| Formula | Case | Method | Remark | O 1s BE shift (initial state only) vs. mean O BE of the defect-free film [eV] | O 1s binding energy shift without final-state effects, relative to the same atom in the absence of the defect [eV] |
|---|---|---|---|---|---|
| amorphous In-Ga-Zn-O (In:Ga:Zn = 4:1:1) | O atom (bonded to 2 In and 1 Ga; 3.20 Å from the defect) at an O vacancy (charge 0; the missing O was bonded to 3 In; nearest metals In at 1.7 Å, In at 2.1 Å, In at 2.5 Å, In at 3.1 Å and In at 3.1 Å) | DFT (r2SCAN) | not checked against measurements; a learned potential made the glass; it may ionize in a larger cell; with the core hole its sign may differ | 0.16 | 0.08 |
| non-crystalline In-Ga oxide of metal composition In:Ga = 2:1 | O atom (bonded to 3 In and 1 Ga; 3.14 Å from the defect) at an O vacancy holding one H (charge +1; as H on metal; the missing O was bonded to 2 In and 2 Ga; nearest metals In at 1.9 Å, Ga at 2.0 Å, In at 2.1 Å, Ga at 2.9 Å and Ga at 3.6 Å) | DFT (r2SCAN) | not checked against measurements; a learned potential made the glass; includes a lasting rearrangement of the glass; without the cell's charged background, about 0.2 eV higher per unit of positive charge; with the core hole its sign may differ | 0.10 | -0.08 |
| amorphous In-Ga-Zn-O (In:Ga:Zn = 1:4:1) | O atom (bonded to 2 Ga and 1 Zn; to 1 In and 2 Ga without the defect; 3.99 Å from the defect) at an O vacancy (charge 0; the missing O was bonded to 1 In and 2 Ga; nearest metals In at 1.2 Å, Ga at 1.6 Å, Ga at 3.2 Å, Ga at 3.3 Å and Ga at 3.4 Å) | DFT (r2SCAN) | not checked against measurements; a learned potential made the glass; includes a lasting rearrangement of the glass; with the core hole its sign may differ | -0.68 | -0.34 |
| non-crystalline In-Zn oxide of metal composition In:Zn = 2:1 | O atom (bonded to 2 In and 2 Zn; 3.34 Å from the defect) at interstitial H (charge -1; as H on metal; nearest metals In at 2.0 Å, In at 2.1 Å, In at 2.8 Å, In at 3.0 Å and Zn at 3.0 Å) | DFT (r2SCAN) | not checked against measurements; a learned potential made the glass; usually not the lowest form at this charge; includes a lasting rearrangement of the glass; without the cell's charged background, about 0.2 eV higher per unit of positive charge; with the core hole its sign may differ | 0.35 | 0.05 |